DFT results

At the Boltzmann equation in PET-MAD (on a structure that the potential relaxed and DFT didn't) level, Cd2SnSiAs4 in I-4 (temperature: 300, grain: 50) shows a phonon mean free path at 50% cumulative lattice thermal conductivity at 300 K (BTE, machine-learning potential) of 206.1 nm and a mean LTC in 50 nm grains at 300 K from Boltzmann transport calculations using a machine-learned force field of 2.1 W/mK.